Calculated properties

According to SevenNet-l3i5 (machine-learned potential), Ti$_6$Sn$_2$O (P$\bar{3}$m1) has a compression modulus of 119 GPa.
At the DFT (PBEsol) level, a (001)-oriented Co$_2$Ni surface (I4$_1$/amd) (5.2 Å thick film) shows a γ$_{surf}$ of 2.87 J m-2.
According to r²SCAN+SOC, Se-site S (S$_{Se}$) in Pd$_3$Se$_2$ (R3) (1 out of 14) (remark: doubtful: it includes the strain energy of another functional's geometry) has a substitution energy of 0.09 eV.
At the vdW-DF3-opt2 level, a (010)-oriented Sc$_2$TiRu$_3$Si$_3$ surface (Amm2) (11.6 Å thick film) shows a workfunction of 4.07 eV.
According to r2SCAN meta-GGA, Al-site Ga (Ga$_{Al}$) (site 2 of 3) in FeAl$_6$ (Cmcm) (1 out of 24) has a substitution energy of 0.19 eV.
At the r2SCAN meta-GGA level, a neutral native C interstitial (C$_{i}$) in GeSi$_7$C$_2$ (R3m) (calculated in a cell of 30 atoms) shows an average DOS within approximately ±0.4 eV of the Fermi level of 0.104 states/eV per atom.
According to r2SCAN meta-GGA, Ni3B (I-4) has a unit cell dimension a of 8.354 angstrom, a unit cell dimension c of 4.149 angstrom, a crystallographic density D$_x$ of 8.575 g/cm³, a mean NN distance of 2.068 angstrom and a shortest interatomic distance d$_{min}$ of 2.042 angstrom. In the lab, Ni3B (Pnma) shows a density of 8.17 g/cm³ (298 K).
According to HSE06 hybrid DFT, a neutral Ni vacancy (next to 2 Ca and 10 Ni) in CaNi8 (I4/mmm) (27-atom cell) has a net spin magnetic moment per cell of 16.95 μ_B and a largest on-site spin moment of 0.957 μ_B.
According to r2SCAN meta-GGA, Ta-site Nb (Nb$_{Ta}$) (site 2 of 3) in Ta$_3$MnGa$_2$C$_2$ (P3m1) (1 out of 12) has a unit cell dimension a of 3.097 angstrom, a unit cell dimension c of 13.20 angstrom, a mean distance between the dopant and its 3 nearest neighbours of 2.196 angstrom and a volumetric strain based on volume per atom of 0.145 %.
According to HSE06 hybrid DFT, a neutral H interstitial in Au7Bi (Fm-3m) (32-atom cell, Au-rich) (remark: doubtful: it includes the strain energy of another functional's geometry) has a ΔE$_f$ of 0.81 eV.
According to DFT-LDA, Se-site As (As$_{Se}$) in HgGa$_2$S$_2$Se$_2$ (C2) (10% As doping) (remark: doubtful) has a computed maximum bandgap in the neighbourhood of the Fermi energy of 0.557 eV.
At the DFT (PBEsol) level, CaRhAl$_{11}$ (P$\bar{1}$) shows an average DOS within approximately ±0.4 eV of the Fermi level of 0.375 states/eV per atom.
According to HSE06 hybrid DFT, a neutral Pd-on-Ca antisite in Ca2PdNi3As4 (P-4m2) (30-atom cell, from the pure elements) (remark: doubtful: it includes the strain energy of another functional's geometry) has a ΔE$_f$ of 3.28 eV.
According to SG4, Mo$_6$SbAs (Pm$\bar{3}$) has an average DOS within approximately ±0.4 eV of the Fermi level of 0.681 states/eV per atom, a G$_{Hill}$ of 102.1 GPa, a Hill Young's modulus E$_H$ of 269.2 GPa, a highest Γ-point phonon frequency of the simulation cell of 267.8 cm⁻¹, a mixing energy relative to Mo$_3$As and Mo$_3$Sb in the Pm$\bar{3}$n structure of 23.35 meV atom⁻¹ and a ν$_H$ of 0.318.
According to DFT (PBEsol), V$_3$Mo$_5$N$_8$ (P$\bar{6}$m2) has a compression modulus of 370 GPa.
According to HSE06 hybrid DFT, Bi-site Sb (Sb$_{Bi}$) (site 1 of 2) in Ca$_2$Bi$_2$O$_7$ (Imma) (1 out of 8) has a computed maximum bandgap in the neighbourhood of the Fermi energy of 1.901 eV and a computed occupied-unoccupied gap of 1.901 eV.
According to DFT (PBEsol), Mg$_2$Pd$_3$Sn$_2$ (R3m) has a minimum optical phonon frequency ω$_{min}$ at the Γ point (imaginary modes negative) of 64.06 cm⁻¹.
At the BEEF-vdW level, Al-site Si (Si$_{Al}$) (5-fold site) in Y$_3$Ag$_3$Al$_8$ (C2/m) (1 out of 16) shows an average DOS within approximately ±0.4 eV of the Fermi level of 0.382 states/eV per atom.
At the r2SCAN meta-GGA level, a (010)-oriented RuSbAs surface (P2$_1$/c) (16.1 Å thick film) shows a mean NN distance of 2.501 angstrom, a geometric slab thickness excluding atomic radii of 14.87 angstrom and a shortest interatomic distance d$_{min}$ of 2.348 angstrom.
At the r2SCAN meta-GGA level, Zn substituting for Ga in Ni2AuGa (P4/mmm) (1 in 8) (remark: doubtful: the average over energy may be far from the value at the Fermi level itself, and can even change the other way) shows an average DOS within approximately ±0.4 eV of the Fermi level of 0.708 states/eV per atom.
According to DFT (PBEsol), a neutral Mn-on-Ti antisite defect (Mn$_{Ti}$) in TiMoMn$_4$ (F$\bar{4}$3m) (24-atom simulation cell, with respect to the elemental phases) has a ΔE$_f$ of 0.85 eV.
According to r²SCAN+SOC, Al-site Ga (Ga$_{Al}$) (site 3 of 3) in La$_2$Au$_3$Al$_4$Ge (C222) (1 out of 12) has an average DOS within approximately ±0.4 eV of the Fermi level of 0.382 states/eV per atom.
According to r²SCAN+D3(BJ), Hg-site Cd (Cd$_{Hg}$) (site 1 of 2) in Hg$_3$ZrSe$_2$Cl$_6$ (P2$_1$/c) (1 out of 6) has a computed maximum bandgap in the neighbourhood of the Fermi energy of 2.992 eV and a computed occupied-unoccupied gap of 2.992 eV.
At the HSE06 hybrid DFT level, a neutral Ta-site vacancy (V$_{Ta}$) in iron(II) tantalate (FeTa$_2$O$_6$) (C2/m) (36-atom simulation cell, with respect to the elemental phases) (remark: doubtful: it includes the strain energy of another functional's geometry) shows a ΔE$_f$ of 9.92 eV.
At the HSE06 hybrid DFT level, In-site Mo (Mo$_{In}$) in B1 indium arsenide (1 out of 16) (remark: doubtful) shows an average DOS within approximately ±0.4 eV of the Fermi level of 0.346 states/eV per atom.
According to HSE06 hybrid DFT, ZrPt$_7$Si$_2$ (I4/mmm) (remark: doubtful: it includes the strain energy of another functional's geometry) has an E$_f$ of -1.05 eV/atom.
At the DFT (PBEsol) level, a (11$\bar{2}$0)-oriented slab of CsReCl$_6$ (~14 Å thick, indexed on the ordered crystal's axes, outermost Cl replaced by I) shows a largest on-site spin moment of 1.284 μ_B.
At the TPSS level, a two-dimensional (2D) nanosheet of germanium selenide (GeSe) (R$\bar{3}$m) (thickness 1 layer) (remark: doubtful: it includes the strain energy of another functional's geometry) shows an E$_f$ of -0.22 eV/atom.
At the OFR2 level, a (100)-oriented Hf$_8$Sn surface (I4/mmm) (14.2 Å thick film) (remark: doubtful: it includes the strain energy of another functional's geometry) shows a γ$_{surf}$ of 2.15 J m-2.
At the HSE06 hybrid DFT level, a (001)-oriented Au$_5$Ag$_2$ surface (C2/c) (14.9 Å thick film) shows a computed energy gap of 0.00 eV.
At the r2SCAN meta-GGA level, a neutral Si-site vacancy (V$_{Si}$) in TaWSi (Pnma) (24-atom simulation cell, with respect to the elemental phases) shows a ΔE$_f$ of 2.45 eV.
According to HISS+SOC, a (010)-oriented slab of LaYIrGa (~10 Å thick, indexed on the ordered crystal's axes, outermost Ga replaced by Al) has a workfunction of 2.91 eV.